ordered Sn₀.₂₅Ge₀.₇₅Te (R3m, #160) / GGA-PBE (remark: doubtful: the gap is so narrow that the bands may be crossed or inverted) / calculated band gap: 0.03 eV
rock salt YSb, Sr_Y, 1 of 16 replaced / rSCAN / density of states within about 0.4 eV of the Fermi level: 0.137 states/eV per atom